Computed values

tetragonal Cu<sub>3</sub>Ag in P4/mmm, No. 123, (110) surface plane, 9.5 Å film
functional: optPBE-vdW
remark: doubtful: it includes the strain energy of another functional's geometry
E<sub>surf</sub>: 1.23 J/m^2

KCaSbI6 in P312, (11-20) surface, 11.8 Å film
functional: MACE-MPA-0+D3(BJ) (machine-learned potential)
E<sub>surf</sub>: 0.24 J/m^2

trigonal Ni<sub>2</sub>PtCo<sub>3</sub> in P3m1, No. 156, (11-20) surface plane, 5.1 Å film
functional: PET-OMat-S (machine-learned potential)
E<sub>surf</sub>: 2.23 J/m^2

hexagonal W<sub>3</sub>TaN<sub>4</sub> in P-6m2, No. 187, (11-20) surface plane, 4.3 Å film
functional: PET-OMat-S (machine-learned potential)
E<sub>surf</sub>: 2.02 J/m^2

triclinic CsHS<sub>2</sub>O<sub>7</sub> in P-1, No. 2, (001) surface plane, 8.6 Å film
functional: LDA
remark: doubtful: it includes the strain energy of another functional's geometry
E<sub>surf</sub>: 0.22 J/m^2

Ti2RuRh in Fm-3m, (110) surface, 4.3 Å film
functional: r2SCAN
E<sub>surf</sub>: 2.11 J/m^2

orthorhombic MoZrSi in Pnma, No. 62, (100) surface plane, 10.4 Å film
functional: r2SCAN
E<sub>surf</sub>: 3.02 J/m^2

SrScSn in P4/nmm, (100) surface, 9.5 Å film
functional: MS1
remark: doubtful: it includes the strain energy of another functional's geometry
E<sub>surf</sub>: 0.86 J/m^2

orthorhombic MoWC<sub>2</sub> in Imm2, No. 44, (100) surface plane, 4.3 Å film
functional: r²SCAN+rVV10
E<sub>surf</sub>: 4.21 J/m^2

cubic IrSc<sub>2</sub>Mg in Fm-3m, No. 225, (110) surface plane, 7.0 Å film
functional: PBEsol
E<sub>surf</sub>: 1.34 J/m^2

NbPtSi in Pnma, (010) surface, 9.5 Å film
functional: r²SCAN+SOC
remark: doubtful: it includes the strain energy of another functional's geometry
E<sub>surf</sub>: 2.44 J/m^2

tetragonal Co<sub>3</sub>Ir<sub>2</sub> in I4/mmm, No. 139, (110) surface plane, 5.6 Å film
functional: r2SCAN
remark: doubtful
E<sub>surf</sub>: 2.77 J/m^2

HfCoNiIn in F-43m, (110) surface, 8.7 Å film
functional: HSE06
remark: doubtful: it includes the strain energy of another functional's geometry
E<sub>surf</sub>: 2.03 J/m^2

tetragonal AlMn<sub>5</sub>Nb<sub>4</sub> in P4/mmm, No. 123, (110) surface plane, 8.6 Å film
functional: BEEF-vdW
remark: doubtful: it includes the strain energy of another functional's geometry
E<sub>surf</sub>: 2.39 J/m^2

monoclinic Cd<sub>2</sub>SrK<sub>2</sub>O<sub>4</sub> in C2/m, No. 12, (010) surface plane, 3.7 Å film
functional: HSE06
E<sub>surf</sub>: 0.50 J/m^2

Ga3Al2As4Sb in Cm, (010) surface, 8.2 Å film
functional: PET-OMAD-S (machine-learned potential)
E<sub>surf</sub>: 0.64 J/m^2